Relaxed structures from a DFT study of Cd on Ti's site at the top of the slip by 1/3[-12-10] on (10-10) in Ti (P63/mmc)

They can include metastable forms and reference structures, such as a clean host or a free molecule. Learned potentials proposed many of the starting structures, and made any amorphous part.

A guest at one site (CdTi143, net moment 1.6 μB), relaxed in r2SCAN with the slip held:
144
Lattice="5.8718 -9.2776 0 5.8718 9.2776 0 0.4404 0 23.0666" pbc="T T T"
Ti 5.874 -5.799 0.773
Ti 2.936 -1.164 0.769
Ti 5.871 -1.159 0.772
Ti 8.807 -1.157 0.771
Ti 2.936 3.483 0.769
Ti 5.871 3.479 0.772
Ti 8.807 3.477 0.771
Ti 5.874 8.119 0.773
Ti 4.404 -3.485 1.635
Ti 7.34 -3.477 1.636
Ti 1.471 1.16 1.635
Ti 4.399 1.16 1.631
Ti 7.339 1.16 1.642
Ti 10.276 1.16 1.64
Ti 4.404 5.804 1.635
Ti 7.34 5.797 1.636
Ti 4.401 -5.801 3.316
Ti 7.34 -5.801 3.304
Ti 1.468 -1.158 3.304
Ti 4.404 -1.161 3.294
Ti 7.342 -1.163 3.317
Ti 10.273 -1.158 3.316
Ti 4.404 3.48 3.294
Ti 7.342 3.482 3.317
Ti 5.869 -8.118 4.196
Ti 2.94 -3.482 4.194
Ti 5.87 -3.484 4.194
Ti 8.812 -3.476 4.194
Ti 2.942 1.16 4.199
Ti 5.867 1.16 4.189
Ti 8.804 1.16 4.201
Ti 5.87 5.804 4.194
Ti 5.885 -5.802 5.843
Ti 2.934 -1.188 5.836
Ti 5.855 -1.165 5.818
Ti 8.813 -1.151 5.842
Ti 2.934 3.508 5.836
Ti 5.855 3.484 5.818
Ti 8.813 3.47 5.842
Ti 5.885 8.122 5.843
Ti 1.49 1.16 6.718
Ti 4.391 1.16 6.74
Ti 4.42 -3.49 6.777
Ti 7.334 -3.46 6.754
Ti 7.308 1.16 6.759
Ti 10.28 1.16 6.772
Ti 4.42 5.809 6.777
Ti 7.334 5.779 6.754
Ti 7.346 -5.755 8.297
Ti 1.474 -1.203 8.297
Ti 4.414 -1.17 8.329
Ti 7.324 -1.138 8.311
Ti 4.414 3.489 8.329
Ti 7.324 3.457 8.311
Ti 4.404 -5.796 8.363
Ti 10.276 -1.162 8.363
Ti 8.794 -3.51 9.33
Ti 2.923 -3.448 9.33
Ti 5.777 -8.118 9.374
Ti 5.9 -3.46 9.417
Cd 2.884 1.16 9.415
Ti 8.813 1.16 9.352
Ti 5.9 5.779 9.417
Ti 5.984 1.16 9.519
Ti 4.867 -5.814 11.032
Ti 7.763 -5.71 11.019
Ti 1.892 -1.248 11.019
Ti 7.747 -1.153 10.956
Ti 10.739 -1.144 11.032
Ti 7.747 3.472 10.956
Ti 4.871 -1.173 11.054
Ti 4.871 3.492 11.054
Ti 6.335 -8.118 12.045
Ti 3.369 -3.498 12.023
Ti 9.24 -3.46 12.023
Ti 9.227 1.16 12.04
Ti 6.297 -3.469 12.079
Ti 3.419 1.16 12.134
Ti 6.315 1.16 12.134
Ti 6.297 5.788 12.079
Ti 6.315 -5.808 13.623
Ti 3.383 -1.164 13.605
Ti 9.233 -1.164 13.611
Ti 3.383 3.483 13.605
Ti 9.233 3.483 13.611
Ti 6.315 8.128 13.623
Ti 6.317 -1.163 13.654
Ti 6.317 3.483 13.654
Ti 10.713 1.16 14.531
Ti 4.84 -3.482 14.553
Ti 7.779 -3.49 14.552
Ti 1.929 1.16 14.555
Ti 4.827 1.16 14.592
Ti 7.79 1.16 14.571
Ti 4.84 5.801 14.553
Ti 7.779 5.81 14.552
Ti 4.843 -5.803 16.182
Ti 7.786 -5.799 16.192
Ti 1.915 -1.16 16.192
Ti 4.837 -1.166 16.2
Ti 7.782 -1.164 16.194
Ti 10.715 -1.155 16.182
Ti 4.837 3.485 16.2
Ti 7.782 3.484 16.194
Ti 6.312 -8.118 17.067
Ti 3.376 -3.483 17.077
Ti 6.311 -3.481 17.075
Ti 9.247 -3.476 17.077
Ti 3.376 1.16 17.099
Ti 6.314 1.16 17.083
Ti 9.251 1.16 17.084
Ti 6.311 5.8 17.075
Ti 6.311 -5.802 18.746
Ti 6.311 8.121 18.746
Ti 3.375 -1.163 18.756
Ti 6.313 -1.161 18.752
Ti 9.25 -1.161 18.752
Ti 3.375 3.483 18.756
Ti 6.313 3.48 18.752
Ti 9.25 3.48 18.752
Ti 4.846 -3.48 19.617
Ti 7.778 -3.479 19.616
Ti 1.908 1.16 19.62
Ti 4.844 1.16 19.621
Ti 7.782 1.16 19.618
Ti 10.715 1.16 19.617
Ti 4.846 5.799 19.617
Ti 7.778 5.798 19.616
Ti 4.846 -5.799 21.298
Ti 7.778 -5.798 21.298
Ti 1.907 -1.16 21.298
Ti 4.844 -1.16 21.3
Ti 7.78 -1.16 21.298
Ti 10.718 -1.159 21.298
Ti 4.844 3.48 21.3
Ti 7.78 3.48 21.298
Ti 6.312 -8.118 22.157
Ti 3.376 -3.481 22.154
Ti 6.312 -3.479 22.158
Ti 9.248 -3.477 22.154
Ti 3.375 1.16 22.157
Ti 6.314 1.16 22.157
Ti 9.248 1.16 22.157
Ti 6.312 5.798 22.158

A guest at one site (CdTi143, net moment 1.3 μB), relaxed in r2SCAN with the slip held:
144
Lattice="5.8718 -9.2776 0 5.8718 9.2776 0 0.4404 0 23.0666" pbc="T T T"
Ti 5.867 -5.799 0.777
Ti 2.934 -1.158 0.772
Ti 5.875 -1.16 0.773
Ti 8.806 -1.162 0.772
Ti 2.939 3.479 0.781
Ti 5.867 3.479 0.775
Ti 8.81 3.479 0.775
Ti 5.875 8.118 0.773
Ti 4.405 -3.474 1.641
Ti 7.339 -3.488 1.642
Ti 1.467 1.169 1.642
Ti 4.404 1.157 1.645
Ti 7.34 1.16 1.639
Ti 10.277 1.154 1.641
Ti 4.404 5.801 1.645
Ti 7.34 5.798 1.639
Ti 4.401 -5.799 3.307
Ti 7.335 -5.799 3.339
Ti 1.472 -1.153 3.3
Ti 4.407 -1.158 3.324
Ti 7.344 -1.167 3.3
Ti 10.278 -1.161 3.324
Ti 4.403 3.479 3.316
Ti 7.334 3.479 3.31
Ti 5.869 -8.119 4.205
Ti 2.927 -3.481 4.193
Ti 5.869 -3.478 4.205
Ti 8.808 -3.482 4.206
Ti 2.936 1.163 4.206
Ti 5.883 1.158 4.199
Ti 8.799 1.161 4.193
Ti 5.883 5.8 4.199
Ti 5.817 -5.799 5.836
Ti 2.929 -1.157 5.821
Ti 5.897 -1.169 5.835
Ti 8.801 -1.163 5.821
Ti 5.872 3.479 5.849
Ti 8.792 3.479 5.839
Ti 5.897 8.128 5.835
Ti 2.969 3.479 5.861
Ti 4.379 -3.458 6.75
Ti 4.42 1.136 6.748
Ti 10.251 1.139 6.75
Ti 4.42 5.822 6.748
Ti 7.348 -3.485 6.771
Ti 1.477 1.165 6.771
Ti 7.34 1.158 6.775
Ti 7.34 5.8 6.775
Ti 4.384 -5.799 8.314
Ti 4.422 -1.154 8.325
Ti 7.369 -1.197 8.321
Ti 10.294 -1.166 8.325
Ti 1.497 -1.123 8.321
Ti 4.374 3.479 8.317
Cd 7.299 -5.799 8.433
Ti 7.337 3.479 8.35
Ti 5.824 -8.195 9.374
Ti 2.951 -3.478 9.39
Ti 5.824 -3.402 9.374
Ti 8.858 -3.424 9.406
Ti 2.986 1.105 9.406
Ti 5.854 1.186 9.374
Ti 8.823 1.159 9.39
Ti 5.854 5.772 9.374
Ti 4.859 -5.799 10.995
Ti 7.758 -1.178 11.004
Ti 10.69 -1.179 10.983
Ti 1.887 -1.142 11.004
Ti 4.818 -1.141 10.983
Ti 4.849 3.479 11.014
Ti 7.806 3.479 11.026
Ti 7.83 -5.799 11.139
Ti 6.298 -8.126 12.043
Ti 6.298 -3.471 12.043
Ti 6.318 1.162 12.044
Ti 6.318 5.796 12.044
Ti 3.378 -3.469 12.05
Ti 9.254 -3.485 12.061
Ti 9.25 1.15 12.05
Ti 3.383 1.166 12.061
Ti 6.303 -5.799 13.631
Ti 3.371 -1.157 13.62
Ti 6.306 -1.161 13.611
Ti 9.242 -1.162 13.62
Ti 6.315 3.479 13.631
Ti 9.252 3.479 13.622
Ti 6.306 8.119 13.611
Ti 3.403 3.479 13.659
Ti 4.842 -3.477 14.548
Ti 7.777 -3.487 14.542
Ti 1.905 1.167 14.542
Ti 7.779 1.159 14.549
Ti 10.714 1.157 14.548
Ti 7.779 5.799 14.549
Ti 4.85 1.154 14.554
Ti 4.85 5.804 14.554
Ti 4.842 -5.799 16.19
Ti 7.778 -5.799 16.196
Ti 1.905 -1.157 16.18
Ti 4.843 -1.16 16.19
Ti 7.777 -1.163 16.18
Ti 10.715 -1.159 16.19
Ti 4.855 3.479 16.197
Ti 7.783 3.479 16.192
Ti 6.312 -8.118 17.074
Ti 3.375 -3.477 17.076
Ti 6.312 -3.479 17.074
Ti 9.247 -3.48 17.07
Ti 3.375 1.161 17.07
Ti 6.315 1.158 17.078
Ti 9.247 1.158 17.076
Ti 6.315 5.8 17.078
Ti 3.373 -1.158 18.746
Ti 6.314 -1.161 18.748
Ti 9.245 -1.162 18.746
Ti 6.314 8.12 18.748
Ti 6.309 -5.799 18.751
Ti 3.379 3.479 18.752
Ti 6.314 3.479 18.752
Ti 9.249 3.479 18.75
Ti 4.843 -3.477 19.615
Ti 7.78 -3.483 19.616
Ti 1.908 1.163 19.616
Ti 4.845 1.158 19.615
Ti 7.781 1.159 19.617
Ti 10.715 1.157 19.615
Ti 4.845 5.8 19.615
Ti 7.781 5.799 19.617
Ti 4.844 -5.799 21.297
Ti 7.78 -5.799 21.305
Ti 1.909 -1.158 21.296
Ti 4.844 -1.159 21.299
Ti 7.781 -1.161 21.296
Ti 10.716 -1.16 21.299
Ti 4.844 3.479 21.297
Ti 7.781 3.479 21.301
Ti 6.312 -8.118 22.159
Ti 3.377 -3.479 22.158
Ti 6.312 -3.479 22.159
Ti 9.249 -3.481 22.16
Ti 3.377 1.161 22.16
Ti 6.311 1.16 22.157
Ti 9.248 1.159 22.158
Ti 6.311 5.799 22.157

A guest at one site (CdTi143, net moment 0.5 μB), relaxed in r2SCAN with the slip held:
144
Lattice="5.8718 -9.2776 0 5.8718 9.2776 0 0.4404 0 23.0666" pbc="T T T"
Ti 5.871 -5.8 0.766
Ti 2.937 -1.159 0.764
Ti 5.874 -1.163 0.777
Ti 8.805 -1.163 0.774
Ti 2.937 3.479 0.764
Ti 5.874 3.482 0.777
Ti 8.805 3.483 0.774
Ti 5.871 8.119 0.766
Ti 4.403 -3.479 1.639
Ti 7.341 -3.475 1.639
Ti 1.47 1.16 1.638
Ti 4.41 1.16 1.636
Ti 7.341 1.16 1.643
Ti 10.266 1.16 1.634
Ti 4.403 5.798 1.639
Ti 7.341 5.794 1.639
Ti 4.41 -5.796 3.306
Ti 7.341 -5.765 3.306
Ti 1.47 -1.193 3.306
Ti 4.394 -1.163 3.307
Ti 10.282 -1.162 3.306
Ti 7.341 -1.145 3.321
Ti 4.394 3.482 3.307
Ti 7.341 3.464 3.321
Ti 5.885 -8.118 4.147
Ti 2.945 -3.49 4.206
Ti 5.865 -3.467 4.2
Ti 8.816 -3.468 4.206
Ti 2.922 1.16 4.157
Ti 5.846 1.16 4.214
Ti 8.83 1.16 4.222
Ti 5.865 5.787 4.2
Ti 5.846 -5.781 5.836
Ti 5.868 -1.159 5.844
Ti 5.868 3.479 5.844
Ti 5.846 8.101 5.836
Ti 2.963 -1.181 5.851
Ti 8.81 -1.161 5.852
Ti 2.963 3.5 5.851
Ti 8.81 3.481 5.852
Ti 7.33 -3.521 6.749
Cd 1.461 1.16 6.731
Ti 7.33 5.84 6.749
Ti 4.416 -3.475 6.781
Ti 4.432 1.16 6.839
Ti 7.33 1.16 6.761
Ti 10.26 1.16 6.83
Ti 4.416 5.795 6.781
Ti 7.333 -5.75 8.333
Ti 1.461 -1.208 8.333
Ti 7.336 -1.16 8.3
Ti 7.336 3.479 8.3
Ti 4.373 -5.759 8.387
Ti 4.446 -1.182 8.396
Ti 10.245 -1.2 8.387
Ti 4.446 3.502 8.396
Ti 2.91 -3.468 9.345
Ti 8.782 -3.49 9.345
Ti 2.934 1.16 9.327
Ti 8.797 1.16 9.342
Ti 5.83 -8.118 9.379
Ti 5.909 -3.479 9.455
Ti 5.904 1.16 9.454
Ti 5.909 5.799 9.455
Ti 7.771 -5.814 10.944
Ti 7.748 -1.173 10.944
Ti 1.899 -1.144 10.944
Ti 7.748 3.492 10.944
Ti 4.864 -5.803 11.063
Ti 4.866 -1.159 11.079
Ti 10.736 -1.156 11.063
Ti 4.866 3.478 11.079
Ti 6.333 -8.118 12.041
Ti 3.36 -3.482 12.021
Ti 9.232 -3.476 12.021
Ti 3.38 1.16 12.025
Ti 9.218 1.16 12.025
Ti 6.323 -3.484 12.093
Ti 6.328 1.16 12.098
Ti 6.323 5.804 12.093
Ti 6.326 -5.809 13.63
Ti 3.366 -1.161 13.614
Ti 6.326 -1.161 13.64
Ti 9.231 -1.161 13.609
Ti 3.366 3.48 13.614
Ti 6.326 3.481 13.64
Ti 9.231 3.48 13.609
Ti 6.326 8.128 13.63
Ti 4.841 -3.481 14.539
Ti 1.915 1.16 14.55
Ti 4.842 1.16 14.545
Ti 10.712 1.16 14.521
Ti 4.841 5.801 14.539
Ti 7.781 -3.482 14.559
Ti 7.785 1.16 14.566
Ti 7.781 5.801 14.559
Ti 4.84 -5.802 16.176
Ti 7.784 -5.801 16.193
Ti 1.912 -1.158 16.193
Ti 4.841 -1.161 16.183
Ti 7.783 -1.162 16.197
Ti 10.712 -1.156 16.176
Ti 4.841 3.481 16.183
Ti 7.783 3.481 16.197
Ti 6.31 -8.118 17.063
Ti 3.38 -3.479 17.077
Ti 6.308 -3.481 17.071
Ti 9.251 -3.479 17.077
Ti 3.379 1.16 17.078
Ti 6.31 1.16 17.072
Ti 9.251 1.16 17.078
Ti 6.308 5.8 17.071
Ti 6.31 -5.801 18.743
Ti 3.378 -1.16 18.748
Ti 6.311 -1.161 18.747
Ti 9.25 -1.161 18.749
Ti 3.378 3.479 18.748
Ti 6.311 3.48 18.747
Ti 9.25 3.48 18.749
Ti 6.31 8.121 18.743
Ti 4.845 -3.479 19.616
Ti 7.779 -3.479 19.612
Ti 1.908 1.16 19.612
Ti 4.846 1.16 19.616
Ti 7.78 1.16 19.612
Ti 10.715 1.16 19.615
Ti 4.845 5.799 19.616
Ti 7.779 5.799 19.612
Ti 4.847 -5.799 21.298
Ti 7.779 -5.796 21.295
Ti 1.907 -1.162 21.295
Ti 4.843 -1.159 21.298
Ti 7.78 -1.158 21.295
Ti 10.718 -1.159 21.298
Ti 4.843 3.479 21.298
Ti 7.78 3.477 21.295
Ti 6.316 -8.118 22.155
Ti 3.376 -3.481 22.154
Ti 6.312 -3.477 22.157
Ti 9.248 -3.477 22.154
Ti 3.373 1.16 22.154
Ti 6.311 1.16 22.162
Ti 9.249 1.16 22.16
Ti 6.312 5.796 22.157

A guest at one site (CdTi143), relaxed in r2SCAN with the slip held:
144
Lattice="5.8718 -9.2776 0 5.8718 9.2776 0 0.4404 0 23.0666" pbc="T T T"
Ti 5.855 -5.799 0.737
Ti 5.889 3.479 0.737
Ti 5.872 -1.16 0.776
Ti 8.808 -1.22 0.767
Ti 2.936 -1.099 0.767
Cd 2.935 3.479 0.78
Ti 8.808 3.479 0.776
Ti 5.872 8.118 0.776
Ti 4.397 -3.475 1.629
Ti 7.347 1.156 1.628
Ti 10.269 1.155 1.629
Ti 7.347 5.803 1.628
Ti 7.319 -3.449 1.665
Ti 1.447 1.13 1.665
Ti 4.424 1.13 1.665
Ti 4.424 5.828 1.665
Ti 4.424 -5.799 3.298
Ti 1.468 -1.18 3.316
Ti 4.404 -1.18 3.316
Ti 7.34 -1.14 3.316
Ti 10.276 -1.14 3.316
Ti 7.319 3.479 3.298
Ti 7.365 -5.799 3.353
Ti 4.379 3.479 3.354
Ti 5.883 -8.121 4.209
Ti 2.936 -3.497 4.204
Ti 5.883 -3.476 4.209
Ti 8.808 -3.443 4.229
Ti 2.936 1.124 4.229
Ti 5.861 1.156 4.208
Ti 8.808 1.177 4.204
Ti 5.861 5.802 4.208
Ti 5.869 -5.799 5.845
Ti 2.936 -1.168 5.85
Ti 5.872 -1.16 5.845
Ti 8.808 -1.151 5.85
Ti 5.875 3.479 5.843
Ti 8.808 3.479 5.839
Ti 5.872 8.118 5.845
Ti 2.935 3.479 5.851
Ti 4.402 -3.479 6.77
Ti 7.338 -3.479 6.789
Ti 1.466 1.159 6.789
Ti 4.406 1.159 6.788
Ti 7.341 1.158 6.77
Ti 10.274 1.159 6.77
Ti 4.406 5.799 6.788
Ti 7.341 5.8 6.77
Ti 4.404 -5.799 8.34
Ti 7.34 -5.799 8.348
Ti 1.467 -1.163 8.347
Ti 4.405 -1.163 8.346
Ti 7.339 -1.156 8.347
Ti 10.276 -1.156 8.346
Ti 4.403 3.479 8.344
Ti 7.339 3.479 8.337
Ti 5.871 -8.118 9.385
Ti 2.935 -3.482 9.383
Ti 5.871 -3.479 9.385
Ti 8.809 -3.477 9.389
Ti 2.937 1.158 9.389
Ti 5.872 1.161 9.386
Ti 8.807 1.163 9.383
Ti 5.872 5.797 9.386
Ti 4.845 -5.799 11.009
Ti 7.783 -5.799 11.015
Ti 1.908 -1.162 11.011
Ti 4.844 -1.162 11.01
Ti 7.78 -1.157 11.011
Ti 10.716 -1.158 11.01
Ti 4.843 3.479 11.01
Ti 7.778 3.479 11.005
Ti 6.314 -8.118 12.05
Ti 3.376 -3.48 12.048
Ti 6.314 -3.479 12.05
Ti 9.248 1.161 12.048
Ti 9.249 -3.48 12.052
Ti 3.377 1.16 12.052
Ti 6.31 1.16 12.05
Ti 6.31 5.798 12.05
Ti 6.313 -5.799 13.619
Ti 3.376 -1.159 13.617
Ti 6.312 -1.16 13.619
Ti 9.248 -1.16 13.617
Ti 3.377 3.479 13.623
Ti 6.312 3.479 13.618
Ti 9.248 3.479 13.619
Ti 6.312 8.118 13.619
Ti 4.844 -3.479 14.545
Ti 7.78 -3.48 14.549
Ti 1.909 1.161 14.549
Ti 4.844 1.161 14.55
Ti 7.78 1.159 14.545
Ti 10.716 1.159 14.545
Ti 4.844 5.797 14.55
Ti 7.78 5.799 14.545
Ti 4.847 -5.799 16.185
Ti 7.779 -5.799 16.192
Ti 1.911 -1.16 16.185
Ti 4.842 -1.16 16.185
Ti 7.783 -1.16 16.185
Ti 10.714 -1.16 16.185
Ti 4.846 3.479 16.192
Ti 7.777 3.479 16.185
Ti 6.314 -8.121 17.072
Ti 3.376 -3.479 17.071
Ti 6.314 -3.476 17.072
Ti 9.248 -3.486 17.076
Ti 3.376 1.167 17.076
Ti 6.31 1.157 17.072
Ti 9.248 1.16 17.071
Ti 6.31 5.802 17.072
Ti 6.31 -5.799 18.742
Ti 9.248 -1.17 18.739
Ti 3.376 -1.15 18.739
Ti 6.314 3.479 18.742
Ti 9.248 3.479 18.744
Ti 6.312 -1.16 18.752
Ti 3.376 3.479 18.772
Ti 6.312 8.118 18.752
Ti 4.835 -3.478 19.604
Ti 7.774 -3.477 19.619
Ti 1.902 1.158 19.619
Ti 4.851 1.158 19.619
Ti 7.79 1.159 19.604
Ti 10.706 1.159 19.604
Ti 4.851 5.801 19.619
Ti 7.79 5.8 19.604
Ti 4.84 -5.799 21.292
Ti 7.742 -5.799 21.305
Ti 1.917 -1.164 21.289
Ti 4.835 -1.164 21.289
Ti 7.789 -1.155 21.289
Ti 10.707 -1.155 21.289
Ti 4.882 3.479 21.305
Ti 7.784 3.479 21.292
Ti 6.3 -8.145 22.142
Ti 6.3 -3.452 22.142
Ti 9.248 -3.453 22.135
Ti 3.377 1.134 22.135
Ti 6.325 1.133 22.142
Ti 6.325 5.826 22.142
Ti 3.376 -3.479 22.16
Ti 9.248 1.16 22.16

A guest at one site (CdTi143, net moment 0.1 μB), relaxed in r2SCAN with the slip held:
144
Lattice="5.8718 -9.2776 0 5.8718 9.2776 0 0.4404 0 23.0666" pbc="T T T"
Ti 5.898 -5.799 0.81
Ti 2.936 -1.179 0.773
Ti 5.872 -1.14 0.773
Ti 8.808 -1.14 0.773
Ti 2.908 3.479 0.809
Ti 5.85 3.479 0.755
Ti 8.829 3.479 0.755
Ti 5.872 8.098 0.773
Ti 4.415 -3.476 1.646
Ti 4.393 1.157 1.646
Ti 7.34 1.178 1.643
Ti 10.287 1.157 1.646
Ti 4.393 5.801 1.646
Ti 7.34 5.78 1.643
Ti 7.34 -3.442 1.666
Ti 1.468 1.123 1.666
Ti 4.4 -5.799 3.318
Ti 7.339 -5.799 3.322
Ti 1.468 -1.166 3.323
Ti 4.404 -1.16 3.318
Ti 7.34 -1.154 3.323
Ti 10.276 -1.16 3.318
Ti 4.408 3.479 3.317
Ti 7.34 3.479 3.314
Ti 5.869 -8.118 4.22
Ti 2.935 -3.478 4.203
Ti 5.869 -3.479 4.22
Ti 8.81 -3.479 4.22
Ti 2.938 1.16 4.22
Ti 5.873 1.158 4.202
Ti 8.806 1.158 4.203
Ti 5.873 5.8 4.202
Ti 2.937 -1.164 5.848
Ti 5.871 -1.156 5.848
Ti 8.809 -1.156 5.848
Ti 2.934 3.479 5.849
Ti 5.87 3.479 5.839
Ti 8.809 3.479 5.841
Ti 5.871 8.114 5.848
Ti 5.874 -5.799 5.851
Ti 4.405 -3.48 6.777
Ti 7.34 -3.476 6.778
Ti 1.468 1.157 6.778
Ti 4.403 1.159 6.776
Ti 7.339 1.163 6.774
Ti 10.276 1.161 6.777
Ti 4.403 5.799 6.776
Ti 7.339 5.795 6.774
Ti 4.4 -5.799 8.347
Ti 7.341 -5.799 8.347
Ti 1.468 -1.161 8.346
Ti 4.404 -1.16 8.346
Ti 7.34 -1.158 8.346
Ti 10.276 -1.159 8.346
Ti 4.407 3.479 8.341
Ti 7.339 3.479 8.342
Ti 5.872 -8.116 9.387
Ti 2.934 -3.478 9.383
Ti 5.872 -3.481 9.387
Ti 8.81 -3.481 9.389
Ti 2.938 1.161 9.389
Ti 5.872 1.158 9.384
Ti 8.806 1.159 9.383
Ti 5.872 5.8 9.384
Ti 4.847 -5.799 11.013
Ti 7.781 -5.799 11.015
Ti 1.908 -1.159 11.009
Ti 4.844 -1.159 11.01
Ti 7.78 -1.16 11.009
Ti 10.716 -1.161 11.01
Ti 4.841 3.479 11.005
Ti 7.78 3.479 11.008
Ti 3.376 -3.479 12.046
Ti 6.312 1.16 12.047
Ti 9.248 1.16 12.046
Ti 6.312 5.798 12.047
Ti 6.313 -8.117 12.051
Ti 6.313 -3.48 12.051
Ti 9.248 -3.48 12.052
Ti 3.376 1.161 12.052
Ti 6.312 -5.799 13.626
Ti 3.374 -1.16 13.618
Ti 6.314 -1.16 13.618
Ti 9.246 -1.159 13.618
Ti 3.378 3.479 13.625
Ti 6.31 3.479 13.617
Ti 9.249 3.479 13.618
Ti 6.314 8.118 13.618
Ti 4.845 -3.477 14.545
Ti 7.781 -3.486 14.549
Ti 1.909 1.167 14.549
Ti 4.843 1.157 14.545
Ti 7.78 1.159 14.543
Ti 10.717 1.157 14.545
Ti 4.843 5.802 14.545
Ti 7.78 5.799 14.543
Ti 4.842 -5.799 16.181
Ti 7.78 -5.799 16.211
Ti 1.908 -1.151 16.177
Ti 4.844 -1.16 16.19
Ti 7.78 -1.169 16.177
Ti 10.716 -1.16 16.19
Ti 4.846 3.479 16.18
Ti 7.78 3.479 16.181
Ti 6.305 -8.12 17.075
Ti 3.367 -3.478 17.061
Ti 6.305 -3.477 17.075
Ti 9.255 -3.477 17.076
Ti 3.383 1.158 17.076
Ti 6.322 1.158 17.062
Ti 9.239 1.158 17.061
Ti 6.322 5.8 17.062
Ti 3.367 -1.164 18.738
Ti 6.321 -1.156 18.738
Ti 9.239 -1.155 18.738
Ti 6.315 3.479 18.739
Ti 9.244 3.479 18.739
Ti 6.321 8.114 18.738
Ti 6.274 -5.799 18.753
Ti 3.415 3.479 18.753
Ti 4.83 -3.452 19.599
Ti 7.78 -3.452 19.592
Ti 1.909 1.133 19.592
Ti 4.858 1.131 19.599
Ti 10.702 1.132 19.599
Ti 7.78 1.16 19.615
Ti 4.858 5.827 19.599
Ti 7.78 5.798 19.615
Ti 4.827 -5.799 21.259
Cd 7.779 -5.799 21.299
Ti 4.844 -1.16 21.301
Ti 7.781 -1.219 21.291
Ti 10.716 -1.159 21.301
Ti 1.909 -1.101 21.291
Ti 4.861 3.479 21.258
Ti 7.78 3.479 21.298
Ti 3.369 -3.475 22.145
Ti 6.319 1.155 22.144
Ti 9.241 1.155 22.145
Ti 6.319 5.803 22.144
Ti 6.292 -8.146 22.179
Ti 6.292 -3.451 22.179
Ti 9.268 -3.451 22.178
Ti 3.396 1.132 22.178
